crystal	symmetry	case	theory	remark	result
MgPb3S3Se	R3m	neutral vacancy on the Pb sublattice (site 2 of 3), 32-atom cell, from the pure elements	WC	doubtful: it includes the strain energy of another functional's geometry	defect formation enthalpy ΔHf 2.22 eV
Bi3Se4	R-3m	sheet, 2 layers	r2SCAN+rVV10	-	density of states within about 0.2 eV of the Fermi energy 0.347 states/eV per atom
hafnium cobalt germanide (HfCo4Ge6)	I-42m	(100) face, 9.2 Å film	r²SCAN	-	surface formation energy 1.74 J/m2
Ga3PSb2	Pmm2	As on the Sb site (site 3 of 3), 1 in 8	r²SCAN	-	lattice parameter along the a axis 4.148 Å; unit-cell edge length b 12.45 Å; unit-cell parameter c 5.861 Å; average distance from the dopant site to its 4 nearest neighbors 2.499 Å; change in cell volume per atom -1.864 %